{"compound": "the aqueous equilibrium [TaF2(OH)3(H2O)] ⇌ [TaF2(OH)4]⁻ + H⁺", "method": "r2SCAN-D4/SMD//B3LYP-D4 with no outer waters and a literature proton hydration energy", "remark": "the same calculation in ωB97M-V/SMD missed its lab check; the method's mean absolute error on like measurements is 4.0 log units", "negative base-10 logarithm of the acid dissociation constant at 25 °C": 3.5}
{"compound": "reaction [Ce(SO4)(H2O)7]⁺(aq) ⇌ [Ce(SO4)(OH)(H2O)6](aq) + H⁺(aq)", "system": "ligand, in any protonation state: sulfate", "method": "ωB97M-V/C-PCM//B3LYP-D4 with no outer waters and a literature proton hydration energy", "remark": "the same calculation in ωB97M-V/SMD missed its lab check", "negative base-10 logarithm of the acid dissociation constant at 25 °C": 3.9}
{"compound": "the aqueous equilibrium [Ag(C3H4N2)(H2O)2]⁺ ⇌ [Ag(C3H4N2)(OH)] + H2O + H⁺", "system": "ligand, in any protonation state: pyrazole", "method": "PBE0-D3(BJ)/SMD//B3LYP-D4 with 12 explicit outer waters", "remark": "the same calculation in ωB97M-V/SMD missed its lab check; the method's mean absolute error on like measurements is 2.2 log units", "negative base-10 logarithm of the acid dissociation constant at 25 °C": 7.3}
{"compound": "the aqueous equilibrium [ZnF3(H2O)2]⁻ ⇌ [ZnF3(OH)]²⁻ + H2O + H⁺", "method": "DLPNO-CCSD(T)/CBS//B3LYP-D4 plus ωB97M-V/SMD solvation with no outer waters and a literature proton hydration energy", "remark": "the same calculation in ωB97M-V/SMD missed its lab check; the method's mean absolute error on like measurements is 4.4 log units", "negative base-10 logarithm of the acid dissociation constant at 25 °C": 10.9}
{"compound": "the aqueous equilibrium HP2O7³⁻ ⇌ P2O7⁴⁻ + H⁺", "system": "ligand, in any protonation state: pyrophosphate", "method": "r2SCAN-D4/SMD//B3LYP-D4 with no outer waters and a literature proton hydration energy", "remark": "the same calculation in ωB97M-V/SMD missed its lab check; the method's mean absolute error on like measurements is 3.4 log units", "negative base-10 logarithm of the acid dissociation constant at 25 °C": 15.7}
{"compound": "aqueous ionization of [Fe(C4H4O6)(H2O)4]⁺ to [Fe(C4H3O6)(H2O)3] and H⁺ accompanied by H2O loss", "system": "ligand, in any protonation state: L-tartrate", "method": "ωB97M-V/SMD//B3LYP-D4 with no outer waters and a literature proton hydration energy", "remark": "this method missed its lab check; the method's mean absolute error on like measurements is 4.1 log units", "negative base-10 logarithm of the acid dissociation constant at 25 °C": -2.4, "standard Gibbs free energy change for the reaction at 25 °C [kJ/mol]": -13.7}
{"compound": "formation of the [MoO2(C2O4)(OH)(H2O)]⁻ anion by H⁺ release from aqueous [MoO2(C2O4)(H2O)2]", "system": "ligand, in any protonation state: oxalate", "method": "PBE0-D3(BJ)/SMD//B3LYP-D4 with 12 explicit outer waters", "remark": "the same calculation in ωB97M-V/SMD missed its lab check; the method's mean absolute error on like measurements is 2.2 log units", "negative base-10 logarithm of the acid dissociation constant at 25 °C": -2.0}
{"compound": "acid–base equilibrium [Al(C6H5O2)(H2O)4]²⁺ ⇌ H⁺ + [Al(C6H4O2)(H2O)4]⁺ in aqueous medium", "system": "ligand, in any protonation state: catecholate", "method": "ωB97M-V/SMD//B3LYP-D4 with 12 explicit outer waters plus a DLPNO-CCSD(T) correction found without them", "remark": "the same calculation in ωB97M-V/SMD missed its lab check; the method's mean absolute error on like measurements is 1.9 log units", "negative base-10 logarithm of the acid dissociation constant at 25 °C": 0.7}
{"compound": "the aqueous equilibrium HNO3 ⇌ NO3⁻ + H⁺", "system": "ligand, in any protonation state: nitrate", "method": "ωB97M-V/SMD//B3LYP-D4 with 12 explicit outer waters plus a DLPNO-CCSD(T) correction found without them", "remark": "the method's mean absolute error on like measurements is 1.0 log units; a structure keeps a stray imaginary mode; a species often fell apart among outer waters", "negative base-10 logarithm of the acid dissociation constant at 25 °C": -2.0}
{"compound": "acid–base equilibrium [Pt(H2O)4]²⁺ ⇌ H⁺ + [Pt(OH)(H2O)3]⁺ in aqueous medium", "method": "LC-ωPBE-D3(BJ)/SMD//B3LYP-D4 with no outer waters and a literature proton hydration energy", "remark": "the same calculation in ωB97M-V/SMD missed its lab check; the method's mean absolute error on like measurements is 4.1 log units", "negative base-10 logarithm of the acid dissociation constant at 25 °C": 0.2}
{"compound": "the aqueous equilibrium [HfF(OH)(H2O)5]²⁺ ⇌ [HfF(OH)2(H2O)4]⁺ + H⁺", "method": "LC-ωPBE-D3(BJ)/SMD//B3LYP-D4 with no outer waters and a literature proton hydration energy", "remark": "the same calculation in ωB97M-V/SMD missed its lab check; the method's mean absolute error on like measurements is 4.1 log units", "negative base-10 logarithm of the acid dissociation constant at 25 °C": 1.4}
{"compound": "reaction [MoO(O2)2(OH)]⁻(aq) ⇌ [MoO2(O2)2]²⁻(aq) + H⁺(aq)", "system": "ligand, in any protonation state: peroxide", "method": "DLPNO-CCSD(T)/CBS//B3LYP-D4 plus ωB97M-V/SMD solvation with no outer waters and a literature proton hydration energy", "remark": "the same calculation in ωB97M-V/SMD missed its lab check; the method's mean absolute error on like measurements is 4.4 log units", "negative base-10 logarithm of the acid dissociation constant at 25 °C": 13.1}
{"compound": "aqueous-phase deprotonation step [Cu(C2HO4)(H2O)2] → [Cu(C2O4)(H2O)]⁻ + H2O + H⁺", "system": "ligand, in any protonation state: oxalate", "method": "PBE0-D3(BJ)/SMD//B3LYP-D4 with no outer waters and a literature proton hydration energy", "remark": "the same calculation in ωB97M-V/SMD missed its lab check; the method's mean absolute error on like measurements is 4.1 log units", "negative base-10 logarithm of the acid dissociation constant at 25 °C": 3.4}
{"compound": "formation of the [GeF(OH)4]⁻ anion by H⁺ release from aqueous [GeF(OH)3(H2O)]", "method": "ωB97M-V/SMD//B3LYP-D4 with 12 explicit outer waters plus a DLPNO-CCSD(T) correction found without them", "remark": "the same calculation in ωB97M-V/SMD missed its lab check; the method's mean absolute error on like measurements is 1.9 log units", "negative base-10 logarithm of the acid dissociation constant at 25 °C": 6.5}
{"compound": "aqueous-phase deprotonation step [ReO3F(H2O)2] → [ReO3F(OH)]⁻ + H2O + H⁺", "method": "r2SCAN-D4/SMD//B3LYP-D4 with no outer waters and a literature proton hydration energy", "remark": "the same calculation in ωB97M-V/SMD missed its lab check; the method's mean absolute error on like measurements is 4.0 log units", "negative base-10 logarithm of the acid dissociation constant at 25 °C": -0.5}
{"compound": "formation of the [Co(C3H2O4)(OH)(H2O)3]⁻ anion by H⁺ release from aqueous [Co(C3H2O4)(H2O)4]", "system": "ligand, in any protonation state: malonate", "method": "ωB97M-V/C-PCM//B3LYP-D4 with no outer waters and a literature proton hydration energy", "remark": "the same calculation in ωB97M-V/SMD missed its lab check", "negative base-10 logarithm of the acid dissociation constant at 25 °C": 10.5}
{"compound": "aqueous ionization of [Cu(C6H5N3)(H2O)2]⁺ to [Cu(C6H4N3)(H2O)] and H⁺ accompanied by H2O loss", "system": "ligand, in any protonation state: benzotriazole", "method": "DLPNO-CCSD(T)/CBS//B3LYP-D4 plus ωB97M-V/SMD solvation with no outer waters and a literature proton hydration energy", "remark": "the same calculation in ωB97M-V/SMD missed its lab check; the method's mean absolute error on like measurements is 4.4 log units", "negative base-10 logarithm of the acid dissociation constant at 25 °C": 3.3}
{"compound": "acid-base equilibrium [GeF(OH)4]⁻ + H2O ⇌ H⁺ + [GeF(OH)5]²⁻ in water", "method": "PBE0-D3(BJ)/SMD//B3LYP-D4 with no outer waters and a literature proton hydration energy", "remark": "the same calculation in ωB97M-V/SMD missed its lab check; the method's mean absolute error on like measurements is 4.1 log units", "negative base-10 logarithm of the acid dissociation constant at 25 °C": 21.6}
{"compound": "dissociation H2O2 ⇌ HO2⁻ + H⁺ in water", "system": "ligand, in any protonation state: peroxide", "method": "r2SCAN-D4/SMD//B3LYP-D4 with no outer waters and a literature proton hydration energy", "remark": "the same calculation in ωB97M-V/SMD missed its lab check; the method's mean absolute error on like measurements is 3.4 log units", "negative base-10 logarithm of the acid dissociation constant at 25 °C": 18.8}
{"compound": "conversion of aqueous [Ce(C2H3O2)(H2O)7]²⁺ to [Ce(C2H3O2)(OH)(H2O)5]⁺ and H⁺ accompanied by loss of one H2O", "system": "ligand, in any protonation state: acetate", "method": "ωB97M-V/SMD//B3LYP-D4 with 12 explicit outer waters", "remark": "this method missed its lab check; the method's mean absolute error on like measurements is 1.6 log units", "negative base-10 logarithm of the acid dissociation constant at 25 °C": 7.3, "standard Gibbs free energy change for the reaction at 25 °C [kJ/mol]": 41.9}
{"compound": "conversion of aqueous [Ce(C2H4NO2)(H2O)7]²⁺ to [Ce(C2H4NO2)(OH)(H2O)5]⁺ and H⁺ accompanied by loss of one H2O", "system": "ligand, in any protonation state: glycinate", "method": "r2SCAN-D4/SMD//B3LYP-D4 with no outer waters and a literature proton hydration energy", "remark": "the same calculation in ωB97M-V/SMD missed its lab check; the method's mean absolute error on like measurements is 4.0 log units; Ce's f orbital was held fixed, which can move it by several kJ/mol", "negative base-10 logarithm of the acid dissociation constant at 25 °C": 8.3}
{"compound": "the aqueous equilibrium [MoO2(O2)(OH)]⁻ ⇌ [MoO3(O2)]²⁻ + H⁺", "system": "ligand, in any protonation state: peroxide", "method": "PBE0-D3(BJ)/SMD//B3LYP-D4 with 12 explicit outer waters", "remark": "the same calculation in ωB97M-V/SMD missed its lab check; the method's mean absolute error on like measurements is 2.2 log units", "negative base-10 logarithm of the acid dissociation constant at 25 °C": 7.2}
{"compound": "the aqueous equilibrium [Cu(C3H4N2)(H2O)2]⁺ ⇌ [Cu(C3H4N2)(OH)] + H2O + H⁺", "system": "ligand, in any protonation state: imidazole", "method": "ωB97M-V/SMD//B3LYP-D4 with 12 explicit outer waters", "remark": "this method missed its lab check; the method's mean absolute error on like measurements is 1.6 log units; a structure keeps a stray imaginary mode", "negative base-10 logarithm of the acid dissociation constant at 25 °C": 9.0, "standard Gibbs free energy change for the reaction at 25 °C [kJ/mol]": 51.6}
{"compound": "the aqueous equilibrium [Zr(OH)5(H2O)]⁻ ⇌ [Zr(OH)6]²⁻ + H⁺", "method": "DLPNO-CCSD(T)/CBS//B3LYP-D4 plus ωB97M-V/SMD solvation with no outer waters and a literature proton hydration energy", "remark": "the same calculation in ωB97M-V/SMD missed its lab check; the method's mean absolute error on like measurements is 4.4 log units", "negative base-10 logarithm of the acid dissociation constant at 25 °C": 15.2}
{"compound": "reaction [CaCl(H2O)6]⁺(aq) ⇌ [CaCl(OH)(H2O)5](aq) + H⁺(aq)", "method": "PBE0-D3(BJ)/SMD//B3LYP-D4 with no outer waters and a literature proton hydration energy", "remark": "the same calculation in ωB97M-V/SMD missed its lab check; the method's mean absolute error on like measurements is 4.1 log units", "negative base-10 logarithm of the acid dissociation constant at 25 °C": 15.8}
{"compound": "acid–base equilibrium [Ir(OH)2(H2O)4]²⁺ ⇌ H⁺ + [Ir(OH)3(H2O)3]⁺ in aqueous medium", "method": "PBE0-D3(BJ)/SMD//B3LYP-D4 with no outer waters and a literature proton hydration energy", "remark": "the same calculation in ωB97M-V/SMD missed its lab check; the method's mean absolute error on like measurements is 4.1 log units", "negative base-10 logarithm of the acid dissociation constant at 25 °C": -1.6}
{"compound": "dissociation C4H6O4 ⇌ C4H5O4⁻ + H⁺ in water", "system": "ligand, in any protonation state: succinate", "method": "PBE0-D3(BJ)/SMD//B3LYP-D4 with 12 explicit outer waters", "remark": "the method's mean absolute error on like measurements is 1.6 log units", "negative base-10 logarithm of the acid dissociation constant at 25 °C": 4.1}
{"compound": "the aqueous equilibrium [Hf(C2O4)(OH)2(H2O)3] ⇌ [Hf(C2O4)(OH)3(H2O)]⁻ + H2O + H⁺", "system": "ligand, in any protonation state: oxalate", "method": "r2SCAN-D4/SMD//B3LYP-D4 with no outer waters and a literature proton hydration energy", "remark": "the same calculation in ωB97M-V/SMD missed its lab check; the method's mean absolute error on like measurements is 4.0 log units", "negative base-10 logarithm of the acid dissociation constant at 25 °C": 2.6}
{"compound": "formation of the [Hg(OH)3]⁻ anion by H⁺ release from aqueous [Hg(OH)2(H2O)]", "method": "ωB97M-V/SMD//B3LYP-D4 with no outer waters and a literature proton hydration energy", "remark": "this method missed its lab check; the method's mean absolute error on like measurements is 4.1 log units", "negative base-10 logarithm of the acid dissociation constant at 25 °C": 19.3, "standard Gibbs free energy change for the reaction at 25 °C [kJ/mol]": 110.1}
{"compound": "deprotonation of aqueous C8H5O4⁻ to give C8H4O4²⁻ and H⁺", "system": "ligand, in any protonation state: phthalate", "method": "ωB97M-V/C-PCM//B3LYP-D4 with no outer waters and a literature proton hydration energy", "remark": "the same calculation in ωB97M-V/SMD missed its lab check", "negative base-10 logarithm of the acid dissociation constant at 25 °C": 8.7}
{"compound": "the aqueous equilibrium [Fe(C4H5O6)(H2O)4]²⁺ ⇌ [Fe(C4H4O6)(H2O)4]⁺ + H⁺", "system": "ligand, in any protonation state: L-tartrate", "method": "ωB97M-V/SMD//B3LYP-D4 with no outer waters and a literature proton hydration energy", "remark": "this method missed its lab check; the method's mean absolute error on like measurements is 4.1 log units", "negative base-10 logarithm of the acid dissociation constant at 25 °C": -7.5, "standard Gibbs free energy change for the reaction at 25 °C [kJ/mol]": -43.0}
{"compound": "acid–base equilibrium [CoF(H2O)5]²⁺ ⇌ H⁺ + [CoF(OH)(H2O)4]⁺ in aqueous medium", "method": "ωB97M-V/SMD//B3LYP-D4 with 12 explicit outer waters plus a DLPNO-CCSD(T) correction found without them", "remark": "the same calculation in ωB97M-V/SMD missed its lab check; the method's mean absolute error on like measurements is 1.9 log units", "negative base-10 logarithm of the acid dissociation constant at 25 °C": 1.9}